- Mn4ZnAlC2 [P-6m2]: r2SCAN 2p-projected electron count per C site in the occupied bands 3.4, normalized first moment of the occupied C 2p projected density of states about EF -5.30 eV
- La₂NiGa₇ [P4̄m2, #115]: r2SCAN 4s-projected electron count per Ga site in the occupied bands 1.0, normalized first moment of the occupied Ga 4s projected density of states about EF -6.99 eV, 4p-projected electron count per Ga site in the occupied bands 2.1, normalized first moment of the occupied Ga 4p projected density of states about EF -3.53 eV
- Ba₂PdAu₄Ga₃ [P4̄m2, #115]: r2SCAN 5p-projected electron count per Ba site in the occupied bands 6.0, normalized first moment of the occupied Ba 5p projected density of states about EF -13.50 eV, 4d-projected electron count per Pd site in the occupied bands 9.5, normalized first moment of the occupied Pd 4d projected density of states about EF -2.15 eV, 5d-projected electron count per Au site in the occupied bands 9.6, normalized first moment of the occupied Au 5d projected density of states about EF -4.81 eV
- In₃SbO₇ [Cmcm, #63]: r2SCAN 5p-projected electron count per Sb site in the occupied bands 1.0, centroid of the occupied Sb 5p PDOS (E_VBM = 0) -4.75 eV, 2p-projected electron count per O site in the occupied bands 5.0, centroid of the occupied O 2p PDOS (E_VBM = 0) -2.47 eV
- Sr₂Mo₃As₃ [P6̄m2, #187]: r2SCAN 4d-projected electron count per Mo site in the occupied bands 5.2, normalized first moment of the occupied Mo 4d projected density of states about EF -2.85 eV, 4s-projected electron count per As site in the occupied bands 1.7, normalized first moment of the occupied As 4s projected density of states about EF -11.26 eV, 4p-projected electron count per As site in the occupied bands 4.2, normalized first moment of the occupied As 4p projected density of states about EF -3.12 eV
- ScHf₆N [C2/c, #15]: r2SCAN 3d-projected electron count per Sc site in the occupied bands 1.8, normalized first moment of the occupied Sc 3d projected density of states about EF -1.18 eV, 5d-projected electron count per Hf site in the occupied bands 2.9, normalized first moment of the occupied Hf 5d projected density of states about EF -1.54 eV, 2p-projected electron count per N site in the occupied bands 4.1, normalized first moment of the occupied N 2p projected density of states about EF -5.15 eV
- Y₂ZrPd₃Al₃ [Amm2, #38]: r2SCAN 4d-projected electron count per Y site in the occupied bands 2.1, normalized first moment of the occupied Y 4d projected density of states about EF -2.31 eV, 4d-projected electron count per Zr site in the occupied bands 2.9, normalized first moment of the occupied Zr 4d projected density of states about EF -2.21 eV, 4d-projected electron count per Pd site in the occupied bands 9.2, normalized first moment of the occupied Pd 4d projected density of states about EF -3.83 eV
- Ca₃Ni₆IrB₂ [R3̄m, #166]: r2SCAN 3d-projected electron count per Ni site in the occupied bands 8.9, normalized first moment of the occupied Ni 3d projected density of states about EF -1.94 eV, 5d-projected electron count per Ir site in the occupied bands 8.5, normalized first moment of the occupied Ir 5d projected density of states about EF -2.17 eV, 2p-projected electron count per B site in the occupied bands 2.8, normalized first moment of the occupied B 2p projected density of states about EF -4.17 eV
- LaRhZn₂ [Cmcm, #63]: r2SCAN 5d-projected electron count per La site in the occupied bands 2.6, normalized first moment of the occupied La 5d projected density of states about EF -2.46 eV, 4f-projected electron count per La site in the occupied bands 0.2, normalized first moment of the occupied La 4f projected density of states about EF -1.65 eV, 4d-projected electron count per Rh site in the occupied bands 8.6, normalized first moment of the occupied Rh 4d projected density of states about EF -2.39 eV
- CaInGaSn [Pmmm, #47]: r2SCAN 4p-projected electron count per Ga site in the occupied bands 2.1, normalized first moment of the occupied Ga 4p projected density of states about EF -2.66 eV, 5s-projected electron count per Sn site in the occupied bands 1.5, normalized first moment of the occupied Sn 5s projected density of states about EF -6.94 eV, 5p-projected electron count per Sn site in the occupied bands 2.8, normalized first moment of the occupied Sn 5p projected density of states about EF -2.56 eV
- Pb2CuUSe5 [Cmc21]: r2SCAN+rVV10 5f-projected electron count per U site in the occupied bands 2.8, centroid of the occupied U 5f PDOS (E_VBM = 0) -1.23 eV, 4p-projected electron count per Se site in the occupied bands 4.5, centroid of the occupied Se 4p PDOS (E_VBM = 0) -2.65 eV
- La4CoC [P2/m]: r2SCAN+rVV10 5d-projected electron count per La site in the occupied bands 2.2, normalized first moment of the occupied La 5d projected density of states about EF -1.70 eV, 4f-projected electron count per La site in the occupied bands 0.2, normalized first moment of the occupied La 4f projected density of states about EF -1.61 eV, 3d-projected electron count per Co site in the occupied bands 7.9, normalized first moment of the occupied Co 3d projected density of states about EF -1.93 eV